Computed values

Formula, Case, Functional, Remark, Size of the largest atomic moment that opposes the main one (in its PAW sphere) [μB], Size of the largest atomic moment (in its PAW sphere) [μB]
one Kr atom on free-standing graphene with a six-atom hole (one ring), physisorbed, rev-vdW-DF2 on r2SCAN+rVV10 geometries, -, 0.52, 0.52
one molecule of Cl2 on freestanding holey graphene with one carbon hexagon removed and the 6 C atoms bordering the hole exchanged for O, dissociated, HSE06-D3(BJ) on r2SCAN+rVV10 geometries, "some fragments have no bond to the sheet; one such state, which may not be the lowest", 0.20, 0.20